First-principles data

Task: estimate the HSE06 hybrid DFT result for Sr2SiO4 [P21/m].
Answer: Debye temperature from elastic constants 330.5 K

Task: estimate the r2SCAN meta-GGA result for Ge4S2SeTe [Cm] (remark: doubtful: it relaxed to a cell whose proportions differ from the given one's by over 8%).
Answer: Debye temperature from elastic constants 209.0 K

Q: What does DFT (PBEsol) give for Ag2Sr2SiGe [P4mm]?
A: The Debye temperature from elastic constants is 247.5 K.

Task: estimate the DFT (PBEsol) result for WTa2Pt intermetallic [P4/mmm].
Answer: Debye temperature from elastic constants 282.7 K

Task: estimate the rVV10 result for Pb2SrO2I2 [C2/m].
Answer: Debye temperature from elastic constants 152.9 K

Q: What does DFT (PBEsol) give for PbGe3Si2N8 [R-3m]?
A: The Debye temperature from elastic constants is 725.8 K.

Q: What does HSE06 hybrid DFT give for Ba2ZnAl [P4/mmm]?
A: The Debye temperature from elastic constants is 196.2 K.

Task: estimate the DFT (PBEsol) result for MgSn2Sb2 (magnesium tin antimonide) [Cmc21].
Answer: Debye temperature from elastic constants 167.2 K

Task: estimate the DFT (PBEsol) result for Zn5Cd3S5Se3 [P3m1].
Answer: Debye temperature from elastic constants 263.7 K

Task: estimate the DFT (PBEsol) result for Ti3Rh intermetallic [Fm-3m] (remark: not the ground state).
Answer: Debye temperature from elastic constants 380.3 K

Q: What does MACE-MPA-0+D3(BJ) (machine-learned potential) give for In4Si3GeO14 [P1]?
A: The Debye temperature from elastic constants is 480.3 K.

Task: estimate the r2SCAN meta-GGA result for GaAsO4 [I-4].
Answer: Debye temperature from elastic constants 271.2 K

Task: estimate the PET-OMAD-S (machine-learned potential) result for Sn4Ge3PbSi2 [R3m].
Answer: Debye temperature from elastic constants 217.9 K

Task: estimate the DFT (PBEsol) result for Pt4Al3Sn5 intermetallic [P-43m].
Answer: Debye temperature from elastic constants 239.9 K

Q: What does DFT (PBEsol) give for MgScPt intermetallic [Cmcm]?
A: The Debye temperature from elastic constants is 291.3 K.

Task: estimate the DFT (PBEsol) result for In5PAs3Sb [Imm2].
Answer: Debye temperature from elastic constants 232.8 K